Computed values

Q: What does DD-PBE0 on HSE06 geometries give for Be on Ga's site next to Mg on Ga's site in wurtzite GaN (P63mc) (charge -1, spin 1/2, about C1 symmetry, nucleus: N with 1 Be at 1.83 Å and 3 Ga at 1.94 to 1.96 Å, 2.79 Å from the atom with the most spin) (remark: the sign means little, as η is near 1)?
A: The ¹⁴N quadrupole coupling constant e²qQ/h is -0.65 MHz.

Task: estimate the r²SCAN+rVV10 result for γ-InSe (R3m) with Si on 2% of the In sites (3.4×10²⁰ cm⁻³) (bulk layered crystal, periodic array of neutral dopants, site beside 3 Se and 1 In (in its layer's lower half, along z), at the undoped r2SCAN+rVV10 lattice, site symmetry 3m) (remark: not checked against measurements; another form is close in energy, and other methods may prefer it).
Answer: mean nearest-neighbour distance of silicon 2.419 Å, minimum nearest-neighbour distance of Si 2.340 Å, largest first-shell Si–neighbor separation 2.657 Å, displacement of the Si atom from its ideal lattice site 0.03 Å and average nearest-neighbor distance of the replaced atom in the undoped crystal 2.680 Å